Simulation summary

## largely disordered Ru3Lu on top of HfO2
DFT-r2SCAN results
remark: a learned potential made the glass
vacuum work function of the separated metal slab: 3.430 eV
work of adhesion Wad for rigid separation: 4.184 J/m2

## crystalline TaZrN2 on top of Al2O3
DFT-r2SCAN results
remark: a learned potential made the glass
vacuum work function of the separated metal slab: 4.289 eV
work of adhesion Wad for rigid separation: 0.977 J/m2